DFT results

DFT-r2SCAN run on TiSi/Si(111) interface, with Be segregation finished: specific interfacial energy = 1.30 J m-2
DFT-r2SCAN run on Mo5Si3 on Ge(110) finished: specific interfacial energy = 1.43 J m-2
DFT-r2SCAN run on HfSi2/Si(100) interface, with Al segregation finished: specific interfacial energy = 1.10 J m-2
DFT-r2SCAN run on Lu/InAlAs2(001) interface finished: specific interfacial energy = -2.62 J m-2